crystal; space group; system; theory; remark; result
Ru(EtCp)(dmpd) adsorbed on Ru(0001) precovered with 5.0 O per nm²; -; 1.59 nm² cell, dmpd: 2,4-dimethylpentadienyl; RPBE//rev-vdW-DF2; the same calculation in rev-vdW-DF2 missed its lab check on clean surfaces; "adsorption energy ΔE_ads (exothermic negative) 0.39 eV; change in adsorption energy relative to the clean surface (positive = weaker binding) -0.24 eV"
an extra La atom in amorphous InGaZnO4; -; charge +3, mean over cells; r2SCAN; a learned potential made the glass; "Bader charge of La at the start of migration 2.22 e; M_tot (initial state of migration) 0 μ_B; shortest interatomic distance to La in the initial state of migration 2.30 Å; lattice strain energy of the amorphous network before the migration jump 4.60 eV"
orthorhombic titanium disilicide (TiSi2); Fddd, orthorhombic; freestanding (001) thin film (t = 1.07 nm), 5-atomic-layer slab with an ordered overlayer of 5.1 F atoms per nm² adsorbed on its upper surface, axes chosen so that a < b < c; r2SCAN; this method missed its lab check on elements' work functions; WF (avg. of top and bottom faces) 4.73 eV
Cu2O(100) with 5.6 bridging OH per nm² (a model of copper's native oxide); -; RuO4 adsorbed, 1.43 nm² cell; transition-state theory on optB88-vdW//r²SCAN+rVV10; "not checked against measurements; an electron probably moves on adsorption; its electronic state is in doubt"; "Arrhenius desorption activation energy of the intact molecule at 250 °C 1.58 eV; lg(k_des/s⁻¹), molecular desorption, T = 150 °C -2.9; lg(k_des/s⁻¹), molecular desorption, T = 250 °C 0.8; lg(k_des/s⁻¹), molecular desorption, T = 350 °C 3.2; lg(k_des/s⁻¹), molecular desorption, T = 450 °C 4.9"